| compound | symmetry | case | method | result |
|---|---|---|---|---|
| MgCd3S4 | R3m, no. 160 | biaxial ε∥ = -3%, (10-10) plane | PBEsol | energy difference ΔE with respect to the unstrained lattice 10.95 meV per atom; mean biaxial stress (tension positive) -2.394 GPa |
| pyroxene-type BiGaO3 | - | +2.4% uniaxial deformation along [001] | r2SCAN+D4 | energy difference ΔE with respect to the unstrained lattice 1.751 meV per atom; axial stress under uniaxial loading (tensile positive) 1.704 GPa |
| ZnAlSbTe | R3m, no. 160 | +1% uniaxial deformation along [1-100] | PBEsol | energy difference ΔE with respect to the unstrained lattice 0.626 meV per atom; axial stress under uniaxial loading (tensile positive) 0.705 GPa |
| In6NP4As | R3, no. 146 | biaxial ε∥ = +2%, (0001) plane | SevenNet-l3i5+D3(BJ) (machine-learned potential) | energy difference ΔE with respect to the unstrained lattice 6.482 meV per atom; mean biaxial stress (tension positive) 2.149 GPa |
| rock-salt cadmium selenide | - | biaxial ε∥ = +2%, (001) plane | PET-OMat-S (machine-learned potential) | energy difference ΔE with respect to the unstrained lattice 6.282 meV per atom; mean biaxial stress (tension positive) 2.012 GPa |
| Au3NbTe4 | P-43m, no. 215 | biaxial ε∥ = -1%, (110) plane | TM | energy difference ΔE with respect to the unstrained lattice 1.263 meV per atom; mean biaxial stress (tension positive) -0.638 GPa |
| GaAlN2 | Pmn21, no. 31 | biaxial ε∥ = -4.5%, (001) plane | r2SCAN | energy difference ΔE with respect to the unstrained lattice 72.45 meV per atom; mean biaxial stress (tension positive) -24.96 GPa |
| Cd3HgS2Te2 | P3m1, no. 156 | +1% uniaxial deformation along [0001] | LDA | energy difference ΔE with respect to the unstrained lattice 0.566 meV per atom; axial stress under uniaxial loading (tensile positive) 0.645 GPa |
| Sc4PSe3 | Pm-3m | -2% biaxial strain in the (111) plane | HSE06 | energy difference ΔE with respect to the unstrained lattice 7.158 meV per atom; mean biaxial stress (tension positive) -2.908 GPa |
| CdSnSb2 | I-42d | -2.4% biaxial strain in the (100) plane | r2SCAN+rVV10 | energy difference ΔE with respect to the unstrained lattice 7.355 meV per atom; mean biaxial stress (tension positive) -1.460 GPa |
| MgZnO2 | I41/amd, no. 141 | biaxial ε∥ = -1.5%, (001) plane | PET-MAD-S 1.6+D3(BJ) (machine-learned potential) | energy difference ΔE with respect to the unstrained lattice 4.063 meV per atom; mean biaxial stress (tension positive) -4.778 GPa |
| Cs2SeI4 | I4/mmm, no. 139 | biaxial ε∥ = -1.5%, (001) plane | PET-OMAD-S+D3(BJ) (machine-learned potential) | energy difference ΔE with respect to the unstrained lattice 1.378 meV per atom; mean biaxial stress (tension positive) -0.362 GPa |
| P-Ti3AlC | - | +2.25% axial strain along [110] at fixed cross-section | SevenNet-l3i5 (machine-learned potential) | energy difference ΔE with respect to the unstrained lattice 5.705 meV per atom; axial stress under uniaxial loading (tensile positive) 5.404 GPa |
| Ca2Au2AsP | P3m1, no. 156 | shear strain of +5.4% between the [0001] and [11-20] directions | HSE06 | energy difference ΔE with respect to the unstrained lattice 4.809 meV per atom; shearing stress 1.360 GPa |
| rock-salt strontium oxide | Fm-3m, no. 225 | biaxial ε∥ = +1.2%, (110) plane | PBEsol+D3 | energy difference ΔE with respect to the unstrained lattice 2.992 meV per atom; mean biaxial stress (tension positive) 2.365 GPa |
| KTl2InBr4 | P2/m | -1.6% biaxial strain in the (100) plane | PBEsol | energy difference ΔE with respect to the unstrained lattice 0.912 meV per atom; mean biaxial stress (tension positive) -0.262 GPa |
| CsRbK2Cd4As4 | C2/m, no. 12 | +2.4% axial strain along [001] at fixed cross-section | r2SCAN | energy difference ΔE with respect to the unstrained lattice 4.588 meV per atom; axial stress under uniaxial loading (tensile positive) 1.875 GPa |
| CsKBe2Br6 | Cm, no. 8 | biaxial ε∥ = +1.5%, (100) plane | PBEsol+D3(BJ) | energy difference ΔE with respect to the unstrained lattice 1.887 meV per atom; mean biaxial stress (tension positive) 0.707 GPa |
| wurtzite cadmium telluride | - | -1% uniaxial deformation along [0001] | r2SCAN | energy difference ΔE with respect to the unstrained lattice 0.595 meV per atom; axial stress under uniaxial loading (tensile positive) -0.538 GPa |
| SC16 gallium arsenide | - | biaxial ε∥ = +0.75%, (111) plane | bond-order (force field) | energy difference ΔE with respect to the unstrained lattice -4.922 meV per atom; mean biaxial stress (tension positive) -0.016 GPa |
| ZnWO4 (zinc tungstate) | P2/c, no. 13 | -2% uniaxial deformation along [010] | r2SCAN | energy difference ΔE with respect to the unstrained lattice 2.148 meV per atom; axial stress under uniaxial loading (tensile positive) -3.194 GPa |
| BaZrO3 | I4/mcm | +4.5% shear strain between [110] and [001] | MACE-MPA-0 (machine-learned potential) | energy difference ΔE with respect to the unstrained lattice 7.296 meV per atom; shearing stress 3.448 GPa |
| Cu3Sc3SiSe8 | P-4, no. 81 | biaxial ε∥ = -1.2%, (001) plane | PET-OMAD-S (machine-learned potential) | energy difference ΔE with respect to the unstrained lattice 0.540 meV per atom; mean biaxial stress (tension positive) -0.281 GPa |
| Cd4BeTe5 | R3m, no. 160 | +2% axial strain along [0001] at fixed cross-section | PBEsol | energy difference ΔE with respect to the unstrained lattice 3.131 meV per atom; axial stress under uniaxial loading (tensile positive) 1.566 GPa |
| Sr2ZrTiO6 | C2/m, no. 12 | biaxial ε∥ = +1.6%, (001) plane | r2SCAN | energy difference ΔE with respect to the unstrained lattice 6.353 meV per atom; mean biaxial stress (tension positive) 4.854 GPa |
| RbNaMgO2 | C2/c, no. 15 | biaxial ε∥ = +1.5%, (001) plane | AM05 | energy difference ΔE with respect to the unstrained lattice 1.959 meV per atom; mean biaxial stress (tension positive) 1.266 GPa |
| Mg5ZnO6 | P-3m1, no. 164 | biaxial ε∥ = +0.75%, (0001) plane | PET-OMat-S (machine-learned potential) | energy difference ΔE with respect to the unstrained lattice 1.213 meV per atom; mean biaxial stress (tension positive) 2.637 GPa |
| tetradymite Bi2Te2S | - | -2% uniaxial deformation along [11-20] | rVV10 | energy difference ΔE with respect to the unstrained lattice 2.302 meV per atom; axial stress under uniaxial loading (tensile positive) -1.131 GPa |
| SrCuTeF | P4/nmm | +2.4% uniaxial strain along [100] | PBEsol | energy difference ΔE with respect to the unstrained lattice 2.977 meV per atom; axial stress under uniaxial loading (tensile positive) 1.983 GPa |
| MgCdSnS3 | P3m1 | +1% biaxial strain in the (11-20) plane | r2SCAN+D3(BJ) | energy difference ΔE with respect to the unstrained lattice 1.642 meV per atom; mean biaxial stress (tension positive) 1.270 GPa |
| SnGeSi4 | I-4m2 | +2.4% shear strain between [110] and [001] | PET-OMAD-S (machine-learned potential) | energy difference ΔE with respect to the unstrained lattice 1.883 meV per atom; shearing stress 1.114 GPa |
| α-bismuth telluride | - | -3.6% uniaxial deformation along [1-100] | vdW-DF-C09 | energy difference ΔE with respect to the unstrained lattice 6.887 meV per atom; axial stress under uniaxial loading (tensile positive) -1.743 GPa |